DFT results

β-Si3N4(0001) with 6.0 NH2 and 6.0 NH per nm², band of the twist of CH2 bonded to C and N (3 modes per cell) at the reacting site after the step N-H* + Hf(NEtMe)4 → N-Hf(NEtMe)3* + HNEtMe, 1.5 nm² cell
functional: r²SCAN+rVV10
remark: not checked against measurements; the product may have lower forms
infrared intensity (per cell, field normal to the surface): 3.1 km/mol

Ta3N5 (space group Cmcm), Hf on Ta's site, on the 4c site with 6 N neighbours at a mean 2.08 Å, with the pure elements as reservoirs
functional: r²SCAN with HSE06 band edges
remark: not checked against measurements
formation energy with Fermi level in mid gap: -0.62 eV
most stable charge with Fermi level in mid gap: -1 e